Simulation summary

AlVO4 (aluminum orthovanadate) (space group Pnc2), point defect Br_O (next to 2 Al and 1 V), sublattice concentration 1/16 / r2SCAN meta-GGA / substitutional energy: 4.45 eV
NiRhV6 (space group Pm-3) / AM05 / electronic density of states near the Fermi level (within about 0.4 eV): 1.132 states/eV per atom
ScBaP2O8 (space group P-3m1), point defect Se_P, sublattice concentration 1/6 / DFT (PBEsol) / electronic density of states near the Fermi level (within about 0.4 eV): 0.575 states/eV per atom
CuMgS2(11-20) slab (space group P3m1), 3.8 Å thick film / r2SCAN meta-GGA / work function: 5.64 eV
Ga4CoRu2Sc (space group R-3m), point defect Fe_Co, sublattice concentration 1/4 / DFT-LDA (remark: doubtful: it includes the strain energy of another functional's geometry) / substitutional energy: 0.44 eV
NaAlF4 (sodium aluminum tetrafluoride) (space group Cmcm), (110) facet, 10.6 Å thick film / vdW-DF-cx (remark: doubtful: it includes the strain energy of another functional's geometry) / surface formation energy: 0.80 J/m²
AsNbO4 (space group P-1), point defect Ni_As, sublattice concentration 1/6 / r2SCAN meta-GGA (remark: doubtful: it includes the strain energy of another functional's geometry) / substitutional energy: 2.63 eV
Hg3CdSe2Te2(11-20) slab (space group R3m), 6.7 Å thick film / r2SCAN meta-GGA / calculated Eg^dir: 1.133 eV
beta-YF3-type gadolinium trifluoride(010) slab, 10.4 Å thick film / HSEsol / calculated energy band gap: 8.98 eV; vs expt.: GdF3 (Pnma): band gap 11.0 eV (film)
TiPdNiGa (space group F-43m), neutral Ni-on-Ti antisite, 32-atom cell / r2SCAN meta-GGA / average outward displacement of the defect's nearest neighbors: 0.004 Å / maximum host-atom displacement: 0.030 Å
WTaTi3C5 (space group R3m), point defect V_C^{0} (site 2 of 5), 40-atom cell, μi = μi(pure element) / r²SCAN+SOC / defect formation energy: 0.98 eV
LaCuO3 (space group R-3c) / rMS-RPBEl / electronic density of states near the Fermi level (within about 0.4 eV): 0.239 states/eV per atom
Sr2Ag4SnGe3 (space group P-4m2), neutral Ag vacancy (site 2 of 3), 30-atom cell, from the pure elements / PET-OMat-S (machine-learned potential) / defect formation energy: 1.06 eV
SnSi4 (space group Cm), neutral Si interstitial, 30-atom cell / DFT-LDA / calculated HOMO-LUMO gap: 0.000 eV
Cu4Pt2Co(100) slab (space group Immm), 5.3 Å thick film / DFT (PBEsol) / calculated energy band gap: 0.00 eV
Li5PS (space group P4/mmm), point defect As_P, sublattice concentration 1/8 / GLLB-SC / calculated width of the largest electronic gap close to EF: 2.975 eV / calculated HOMO-LUMO gap: 2.975 eV
CuGePSe (space group R3m) / r2SCAN meta-GGA / a-axis length: 3.846 Å / c-axis lattice parameter: 19.05 Å
PdLa3Ge3 (space group Imm2) / HSE06 hybrid DFT / electronic density of states near the Fermi level (within about 0.2 eV): 0.609 states/eV per atom
Fr2BiF6 (space group P-3m1) / DFT (PBEsol) / ΔHf: -2.42 eV/atom
gamma-lithium iron dioxide(001) slab (space group I4_1/amd), 4.1 Å thick film / DFT (PBEsol) / calculated energy band gap: 0.00 eV
AlGa8Pd6(0001) slab (space group R-3), 10.3 Å thick film / HSE06 hybrid DFT (remark: doubtful) / electronic density of states near the Fermi level (within about 0.2 eV): 0.303 states/eV per atom
Hg2Zn5S6Te (space group R3m), Bi substituting for S (site 2 of 6), 1 in 18 / r²SCAN+D3(BJ)-ATM (remark: doubtful: it includes the strain energy of another functional's geometry) / substitutional energy: 2.04 eV
Cu5Pt6Sb, (001)-oriented slab, around 12 Å in thickness, indices relative to the ordered structure's axes, outermost Cu exchanged for Ni / SOGGA / magnetic moment: 0.05 μ_B/atom
Ti10Al3Sb3 (space group P-62m), Cd substituting for Sb, 1 in 6 / PET-MAD-S 1.6 (machine-learned potential) / substitutional energy: 2.25 eV
InRh3Mg3 (space group R-3m) / HSE12s / incompressibility: 115 GPa
Al11RhLa (space group P-1) / MS1 / electronic density of states near the Fermi level (within about 0.4 eV): 0.384 states/eV per atom
LaPtAlSi2 (space group I4mm), (100) surface, 6.5 Å film / r2SCAN meta-GGA / work function: 3.93 eV
MgSrBa2O (space group P4/mmm), point defect Ba_Mg^{0}, 30-atom cell, μi = μi(pure element) / HSE06 hybrid DFT (remark: doubtful: it includes the strain energy of another functional's geometry) / defect formation energy: 1.69 eV
W2YbLiO8 (space group P2/c), point defect Br_O (site 1 of 4), sublattice concentration 1/32 / DFT (PBEsol) (remark: doubtful) / substitutional energy: 1.58 eV
CaBaAs2 (space group P-6m2) / r2SCAN meta-GGA / a-axis length: 4.776 Å / c-axis lattice parameter: 6.404 Å
Ga3Pd2Ca3Ge(10-10) slab (space group P-62m), 12.6 Å thick film / HSE12 / calculated energy band gap: 0.00 eV
In3Au12Sb (space group Fmm2) / PET-OMat-S (machine-learned potential) / ΔHf: -0.10 eV/atom